| Crystal | Space group | System | Functional | Remark | Result |
|---|---|---|---|---|---|
| wurtzite beryllia | - | Ga diffusing interstitially, path: the lowest for long-range travel within one plane, charge +1 | r2SCAN meta-GGA | a rival form or path lies close; not checked against measurements | migration energy Em at ΔV/V0 = -1.5% (hydrostatic) 1.566 eV; migration energy Em at ΔV/V0 = +1.5% (hydrostatic) 1.447 eV; Em at -2% biaxial (001) in-plane strain 1.500 eV; Em at +2% biaxial (001) in-plane strain 1.607 eV; migration energy at -1% strain under uniaxial stress along [100], most favorable orientation 1.494 eV; migration energy at +1% strain under uniaxial stress along [100], most favorable orientation 1.569 eV |
| zinc-blende GaP | F-43m | Y migration by the vacancy mechanism, path: the lowest for long-range travel, on Ga's site, paired with a vacancy of Ga, charge -3 | r2SCAN meta-GGA | not checked against measurements | migration energy Em at ΔV/V0 = -1.5% (hydrostatic) 2.531 eV; migration energy Em at ΔV/V0 = +1.5% (hydrostatic) 2.524 eV; migration energy at -2% biaxial strain in the (001) plane for the most favorable orientation 2.486 eV; migration energy at +2% biaxial strain in the (001) plane for the most favorable orientation 2.446 eV; migration energy at -1% strain under uniaxial stress along [110], most favorable orientation 2.514 eV; migration energy at +1% strain under uniaxial stress along [110], most favorable orientation 2.519 eV |